r²SCAN predicts that La3Cu2(001) in C2/m, no. 12 has a workfunction of 2.88 eV.

r²SCAN gives Sm2InTe in P4/mmm, no. 123 (remark: 4f moments left out) a magnetic moment of 0.00 μB per atom.

PBEsol, with HSE06's band energies gives lithium calcium orthosilicate in I-42m, no. 121 an acoustic phonon contribution to electron resistivity (to the nearest 5%) of 15 %, an electron momentum scattering time of 15 fs, an electron mobility along the highest-mobility axis (full matrix elements) of 54 cm²/Vs, an n-type Seebeck coefficient magnitude predicted by that model for 10¹⁸ carriers/cm³ of 360 μV/K, an n-type density-of-states effective mass from HSE06 bands of 0.50 m₀ and a basal-plane electron mobility (tetragonal, trigonal or hexagonal crystal) of 54 cm²/Vs.

HSE gives CsGdCdTe3 in Cmcm, no. 63 a calculated VBM–CBM gap of 2.24 eV.